Simulation summary

We ran WC on Cd4S2TeSe (space group Pm) (1/1 SL) (remark: doubtful: the gap is so narrow that the bands may be inverted) and found that its electron effective mass m* is 0.06 m₀.
We ran DFT (PBE) on PtAg2Au2 (space group P2/c) (2 + 2 superlattice) and found that its atomic volume is 17.2 Å³/atom.
We ran PBE0@PBE on AlBNAs (space group P3m1) and found that its computed Eg is 1.72 eV.
When Sn4S4SeTe3 (space group Cm) is calculated with DFT (PBEsol), the atomic volume is 26.8 Å³/atom.
When SrNaInHg (space group P4/mmm) (2/2 SL) is calculated with DFT (PBE), the density of states within about 0.4 eV of the Fermi energy is 0.655 states/eV per atom.
We ran PET-OMAD-S (machine-learned potential) on an ultrathin sheet of B2CTe (remark: doubtful: it includes the strain energy of another functional's geometry) and found that its formation enthalpy is 0.76 eV/atom.
When Hf2WMoSi4 (space group Pmm2) is calculated with DFT (PBEsol), the density of states within about 0.4 eV of the Fermi energy is 0.462 states/eV per atom.
We ran SCAN on Sn2SiGe (space group P2/c) (2/2 SL) (remark: doubtful: it includes the strain energy of another functional's geometry) and found that its formation enthalpy is 0.19 eV/atom.
We ran WC on Pd2NiPtGe4 (space group Pm) (1/1 SL) (remark: doubtful: it includes the strain energy of another functional's geometry) and found that its formation enthalpy is -0.47 eV/atom.
When Co2AgCuSn4 (space group P2/m) is calculated with PET-OMat-S (machine-learned potential), the formation enthalpy is -0.01 eV/atom.
We ran DFT (PBE) on Sc2ZrAs2SeS (space group Pmmm) (1/1 SL) and found that its density of states within about 0.4 eV of the Fermi energy is 0.380 states/eV per atom.
We ran DFT-LDA on an ultrathin sheet of CrPI (bilayer, 180° twist, P above a hollow site) (remark: doubtful) and found that its work function Φ is 4.33 eV.